compound	case	method	remark	initial-state part of the C 1s shift (relative to C bonded to 3 H and C in gaseous BuPO3H2, after adding the adsorbate-free surface's work function) [eV]
TiN(100) (clean surface)	C atom (in C4H10O3P; bonded to 3 H and C) of reacted BuPO3H2 (split into C4H10O3P (on Ti) and H (on Ti)), coverage 0.56 per nm²	r2SCAN ΔSCF on r2SCAN+rVV10 geometries	not checked against measurements; other products may be lower	-0.68